Computed values

DFT-HSE06 gives a Si atom (bonded to 3 O at 1.61 to 1.63 Å and 1 S at 2.12 Å; bonded to the added S; 3.2 Å into the amorphous SiO2 from the interface) at a Si dangling bond (backed by three O) with added SH (charge 0; 3.3 Å into the amorphous SiO2 from the interface) in a stack of SiO2-on-silicon system with (001) substrate orientation (remark: one small model of the interface) a q_Si (IAO, ground state) of 1.59 e. DFT-HSE06 gives a Si atom (bonded to 1 O at 1.63 Å, 2 C at 1.78 to 1.91 Å and 1 N at 1.79 Å; 1.8 Å from the defect's centre; 0.8 Å into the 4H-SiC from the interface) at a C dangling bond (backed by three Si) (charge -1; 0.7 Å into the 4H-SiC from the interface) in a stack of nitrided SiO2/4H-SiC(11-20) (remark: one small model of the interface) a q_Si (IAO, ground state) of 1.36 e. DFT-HSE06 predicts that a Si atom (bonded to 4 O at 1.60 to 1.63 Å; 1.4 Å into the amorphous SiO2 from the Si/SiO2 interface at the channel's upper face) in a stack of film of HfO2 on SiO2-covered Si(110) (remark: one small model of the interface) has a q_Si (IAO, ground state) of 1.79 e.